First-principles data

tetragonal LaPt2In2B [P4/mmm, tetragonal] by PET-OMat-S (machine-learned potential) -> lowest zone-center optical phonon frequency (negative if imaginary) -82.59 cm^-1
trigonal AlPSiS [P3m1, trigonal] by DFT-LDA -> theoretical minimum direct band gap 1.864 eV
rhombohedral NaRhSe2 [R-3m, rhombohedral] by TM -> mean atomic volume 20.0 Å3/atom
orthorhombic BaTiO3 (barium titanate) [Amm2, orthorhombic], +3% shear strain between [010] and [001] by LDA+U -> ⟨ε∞⟩ 5.498, long-wavelength index of refraction (isotropic average) 2.345; vs experiment: unstrained BaTiO3 (P4mm): electronic permittivity 5.4; unstrained BaTiO3 (orthorhombic, Amm2): refractive index 2.395 (at 589 nm, least principal value)
tetragonal Ca3Sc2O6 [I4/mmm, tetragonal] by r²SCAN+D3(BJ) -> mean atomic volume 13.5 Å3/atom
CrB-type yttrium monosilicide by OFR2 -> density of states N(E) averaged over approximately EF ± 0.2 eV 0.505 states/eV per atom, Fermi velocity averaged over the Fermi surface 4.404 10⁵ m/s
trigonal Zr2Ru3Sn [P-3m1, trigonal] by HISS+SOC -> theoretical bandgap 1.21 eV
tetragonal TaPd [P4/nmm, tetragonal], +0.8% uniaxial strain along [100] by SevenNet-0 (machine-learned potential) (remark: without LO-TO splitting) -> highest Γ-point phonon frequency 188 cm^-1
monoclinic Pb2CdS2Se [Cm, monoclinic] by DFT-LDA -> mh* (harmonic average over directions) 0.396 mₑ
monoclinic RbGeH3 (germylrubidium) [P21/m, monoclinic] by N12 (remark: doubtful) -> electron band mass 0.38 mₑ
Mg3Se2Te [Imm2] by PBEsol+U -> theoretical minimum direct band gap 1.986 eV
Sr2CoZnO2Se2 [P3m1], -1% uniaxial strain along [11-20] by DFT (PBEsol) (remark: not the ground state; doubtful: the k-mesh, or the interpolation on it, may be too coarse) -> magnetic moment per atom 0.37 Bohr magnetons per atom
Pb2SrS3 [P-3m1] by r2SCAN meta-GGA -> electron band mass 0.26 mₑ
InGa5ScSb7 [R3m], on the lattice of InGa5AlSb7 by HSE12s -> theoretical minimum direct band gap 0.782 eV
monoclinic Ta5Au [P2/m, monoclinic] by r2SCAN meta-GGA -> theoretical bandgap 0.00 eV
tetragonal BaCuZnGa2 [I-4m2, tetragonal] by DFT (PBEsol) -> density of states N(E) averaged over approximately EF ± 0.2 eV 0.633 states/eV per atom, orientationally averaged unscreened plasma frequency 4.815 eV, in-plane Drude plasma frequency 4.686 eV, ωp ∥ c 5.063 eV, mean ρ0 × λ over crystal directions 13.15 10⁻¹⁶ Ω m², product of resistivity and electron mean free path in the ab plane 12.63 10⁻¹⁶ Ω m²
tetragonal ordered ZnS0.75Se0.25 [P-4m2, tetragonal], at 8 GPa by DD-r²SCANH+SOC -> theoretical minimum direct band gap 3.865 eV
triclinic AuPSe2 [P1, triclinic] by rev-vdW-DF2 -> density of states N(E) averaged over approximately EF ± 0.4 eV 0.227 states/eV per atom
Ag2AuTlTiS4 [P-42m] by DFT-LDA (remark: doubtful: it includes the strain energy of another functional's geometry) -> enthalpy of formation -0.52 eV atom⁻¹
tetragonal AuCu [I41/amd, tetragonal] by DFT-LDA (remark: doubtful: it includes the strain energy of another functional's geometry) -> enthalpy of formation -0.02 eV atom⁻¹; vs experiment: AuCu (phase not stated): formation enthalpy -4.46 kcal/mol (298.15 K)
orthorhombic MoIr2 [Cmcm, orthorhombic] by HSE06 hybrid DFT -> mean atomic volume 14.3 Å3/atom
tetragonal ordered WVGe1.5Si2.5 [P4mm, tetragonal] by DFT (PBEsol) -> single-crystal elastic constant C33 424.3 GPa, single-crystal elastic constant C44 193.8 GPa, Poisson's ratio (Hill) 0.186, longitudinal acoustic velocity (polycrystalline average) 6.841 km/s, isotropic aggregate VS 4.247 km/s, elastic-constant Debye temperature TD 584.8 K
rhombohedral MgCN2 (magnesium cyanamide) [R-3m, rhombohedral], +1% uniaxial strain along [0001] by CHGNet 0.3.0 (machine-learned potential) -> mean atomic volume 11.3 Å3/atom
cubic VCoSi [F-43m, cubic] by HSE06 hybrid DFT -> theoretical bandgap 1.42 eV